Simulation summary

CHCHCHCHC(ads) → CHCCHCHC(ads) + H(ads) on Al-terminated θ-phase CuAl2(001) by rev-vdW-DF2 (remark: not checked against measurements) => reaction energy (each species adsorbed separately) -0.10 eV
the reaction CCCH2CH(O)O* → CCCH2CHO* + O* on W(110) by RPBE//rev-vdW-DF2 (remark: not checked against measurements) => reaction energy (each species adsorbed separately) -0.71 eV
the reaction CH2C(O)CHC(C)O* → CH2C(O)CHCO* + C* on Ru(0001) by rev-vdW-DF2 (remark: not checked against measurements) => reaction energy (each species adsorbed separately) -0.44 eV
the reaction CH3NH2* → CH2NH2* + H* on Mo(111) by optB88-vdW//rev-vdW-DF2 (remark: not checked against measurements) => reaction energy (each species adsorbed separately) -0.24 eV
the reaction SiHBr* → SiH* + Br* on Si/Ti-terminated C54-TiSi2(131) (axes a < b < c) by RPBE//rev-vdW-DF2 (remark: not checked against measurements) => reaction energy (each species adsorbed separately) -0.62 eV
*CH3O → *HCHO + *H on the Co/Si-terminated CoSi(100) facet by rev-vdW-DF2 (remark: not checked against measurements) => reaction energy (each species adsorbed separately) 0.52 eV
otherwise adsorbate-free Si(001)-(2×1), reaction SiHCl* → SiCl* + H* (decomposition of an adsorbed fragment; the group's H moves to a surface Si atom that is bonded to its site) bridging neighbouring atoms of two dimers in one row (Si and Si), cell cross-section 2.36 nm² parallel to the surface by rev-vdW-DF2//r²SCAN+rVV10 (remark: not checked against measurements; a state with two lone dangling bonds may have a lower, spin-polarized form; its electronic state is in doubt) => reaction energy -0.07 eV
reaction cyclo[CH2CHCHCHCHCH]* → C6H6* + H* on Si-terminated Mo3Si(110) by rev-vdW-DF2 (remark: not checked against measurements) => reaction energy (each species adsorbed separately) 0.40 eV
otherwise adsorbate-free Si(001)-(2×1), reaction SiH2* → SiH* + H* (decomposition of an adsorbed fragment; the group's H moves to a surface Si atom that is bonded to its site) bridging neighbouring atoms of two dimers in one row (Si and Ge), cell cross-section 2.36 nm² parallel to the surface by HSE06-D3(BJ)//r²SCAN+rVV10 (remark: not checked against measurements; a state with two lone dangling bonds may have a lower, spin-polarized form) => reaction energy 0.09 eV
amorphous TiO2 with 4.1 OH per 100 Å² of surface, reaction C5H13O2Si* + H* → C3H8 + C2H6O2Si* at a full inhibitor layer of trimethoxy(propyl)silane (bound by Si(nPr)(OMe)3 + H* → SiC5H13O2* + CH4O; 2.0 per nm²), cell footprint 1.46 nm² by r²SCAN+rVV10 (remark: this method missed its lab check on layers' densities and losses; one patch of a glass that a learned potential made; other bonds change too) => reaction energy (to the adsorbed products) -0.09 eV, reaction energy (to the separated products) 0.20 eV, desorption energy of the gaseous product 0.28 eV
the reaction AlH2(Cp)* → AlH(Cp)* + H* on Al-terminated γ-TiAl(110) by r²SCAN+rVV10//rev-vdW-DF2 (remark: this method puts whole depositions too far uphill; a bond is so stretched that an adsorbate may be little more than its pieces; the slab's lower magnetic state isn't used) => reaction energy (each species adsorbed separately) -0.36 eV
(110) face of germanium capped with hydrogen atoms, reaction H* + H* → H2(g) (recombinative desorption) at two bonded surface atoms (Ge-H and Ge-H), cell cross-section 1.36 nm² parallel to the surface by HSE06-D3(BJ)//r²SCAN+rVV10 with a CCSD(T) cluster correction (remark: not checked against measurements) => reaction energy (to the separated products) 1.45 eV, reaction energy (to the adsorbed products, before desorption) 1.39 eV, desorption energy of the gaseous product 0.07 eV